DFT results

Q: What does r2SCAN+U give for cadmium manganese indium oxide (CdMn7In16O32) in P-43m, No. 215?
A: The shear modulus is 54 GPa and the Young's modulus is 144 GPa.

Task: estimate the r2SCAN result for indium tantalum oxide (InTaO3) in Fd-3m, No. 227.
Answer: shear modulus 84 GPa and Young's modulus 210 GPa

Q: What does r2SCAN give for zirconium tantalum nitride (Zr7TaN8) in Fm-3m, No. 225?
A: The shear modulus is 157 GPa and the Young's modulus is 395 GPa.

Task: estimate the r2SCAN result for molybdenum ruthenium boride (MoRu3B4) in P-6m2, No. 187.
Answer: shear modulus 180 GPa and Young's modulus 454 GPa